Simulation summary

compound & space group & case & theory & remark & result & lab value \\
\hline
trigonal Ge2SbAsTe5 & No. 156 & neutral tellurium vacancy (next to 3 Sb), 36-atom simulation cell & rev-vdW-DF2 & - & mean outward relaxation of the nearest neighbours around the defect -0.166 angstrom; max. displacement of host atoms 0.186 angstrom & - \\
trigonal Cd3Hg3S3Te2Se & No. 157 & - & RPBE & doubtful & polycrystalline shear modulus in the Voigt-Reuss-Hill approximation 11.99 GPa; Hill-averaged Young's modulus 32.73 GPa; Poisson's ratio (Hill) 0.365; isotropic aggregate VP 3.071 km s⁻¹; polycrystalline shear wave velocity 1.418 km s⁻¹; ΘD (elastic) 150.2 K & - \\
tetragonal Y2CoGa8 & No. 123 & neutral gallium vacancy (site 2 of 3), 33-atom simulation cell & r2SCAN & - & mean density of states in a window of roughly ±0.4 eV centred on EF 0.310 states/eV per atom & - \\
CdI2-type FeBr2 & - & 2D sheet, 2L & rev-vdW-DF2 & - & work function Φ 5.42 eV & - \\
wurtzite CdTe & - & indium-on-cadmium substitution, on 1 of 18 sublattice sites & PBE & - & cell parameter a 4.702 angstrom; lattice constant c 7.660 angstrom; average nearest-neighbor distance at the 4-coordinate dopant site 2.950 angstrom; relative change in volume per atom 1.081 % & - \\
hexagonal Mn6SnBi & No. 187 & - & r2SCAN & - & mean density of states in a window of roughly ±0.4 eV centred on EF 0.927 states/eV per atom; spin polarization near EF -17.52 %; highest spin moment of any atom 3.199 μB & - \\
W3S3TeSe2 & Cm & - & PET-OMAD-S+D3(BJ) (machine-learned potential) & without LO-TO splitting & highest-frequency Γ mode without LO–TO splitting 414 1/cm & - \\
YSeH & P-6m2 & Bi substituting for Se, 1 in 8 & r2SCAN & - & cell parameter a 3.853 angstrom; lattice constant c 4.010 angstrom; average nearest-neighbor distance at the 12-coordinate dopant site 3.039 angstrom; relative change in volume per atom 3.119 % & - \\
monoclinic FeTi2S4 & No. 12 & - & AM05 & - & mean density of states in a window of roughly ±0.2 eV centred on EF 0.549 states/eV per atom & - \\
K3Pb & Pm-3m & - & PBE & - & calculated band gap 0.00 eV & - \\
rhombohedral Li2TaNbO6 & No. 146 & - & PW91 & - & V/N 10.9 Å³ per atom & - \\
monoclinic Ba4ZnCd3O4Se4 & No. 6 & - & PW91 & doubtful: it includes the strain energy of another functional's geometry & ΔE_mix vs. Pm BaZnOSe and Pm BaCdOSe 3.452 meV per atom & - \\
rhombohedral B6P & No. 166 & silicon-on-boron substitution (next to 5 B and 1 P), on 1 of 24 sublattice sites & vdW-DF & - & calculated largest spacing between adjacent energy levels near the Fermi level 2.084 eV; calculated E_gap (HOMO-LUMO) 0.000 eV & undoped B6P (rhombohedral, R-3m): band gap = 3.4 eV (298 K, indirect) \\
trigonal Ti2CN (10-10) surface & No. 164 & film 10.4 angstroms in thickness & PBE & - & work function Φ 2.99 eV & - \\
Ta2NbWO8 & Pmmm & - & rSCAN & doubtful: it includes the strain energy of another functional's geometry & ΔE_mix vs. Pmmm TaNbO4 and Pmmm TaWO4 7.843 meV per atom & - \\
trigonal Hf3WAl2C2 & No. 156 & - & r2SCAN & - & mean density of states in a window of roughly ±0.4 eV centred on EF 0.333 states/eV per atom & - \\